Simulation summary

Ru(10-10) with 4.4 F per nm² on its terrace, etch step *RuO + *F → RuOF(g) (the Ru is an adatom, and takes F from the terrace), 0.92 nm² cell by RPBE//r2SCAN+rVV10 (remark: not checked against measurements; its electronic state is in doubt; r2SCAN+rVV10's magnetism here may be an artefact; the open-shell product is less sure; the saddle may be that of another motion) => overall activation energy with desorption included, taken as the largest climb from any state to a later one 4.01 eV
wurtzite GaN [P63mc], Cd on Ga's site next to F on N's site, charge +1, Cs symmetry, atom: the defect's F, with 3 Ga and 1 Cd as neighbours by PBEsol at r2SCAN's lattice => largest wavenumber from the one-atom partial Hessian (rest of the lattice frozen) 269 cm⁻¹
2H-MoSe2, point defect Bi_Se by r2SCAN+rVV10 with HSE06 band edges (remark: this method missed its lab check on levels) => 0–0 transition energy for electron capture starting from charge state 0 1.08 eV, lattice reorganization energy λ (e⁻ capture, initial q = 0) 0.06 eV, photoluminescence linewidth at room temperature for recombination of a conduction-band electron with the defect in charge state 0 0.13 eV
O2 on the clean W-terminated WC(0001) surface, undissociated, 1.14 molecules/nm² by RPBE (remark: the same calculation in r2SCAN+rVV10 missed its lab check; at best metastable, as a reacted form is lower in r2SCAN+rVV10) => adsorption energy E_ads (negative = exothermic) -0.73 eV